Calculated properties

* zirconium trisulfide (ZrS3) (space group P21/m, No. 11): PBE+D3(BJ) mean bond length at the Zr site for 8-fold coordination 2.625 Å
* Hf2ZrSnTi4O16 (space group C2): DFT-PBE mean bond length at the Zr site for 8-fold coordination 2.224 Å, mean bond length at the Sn site for 8-fold coordination 2.227 Å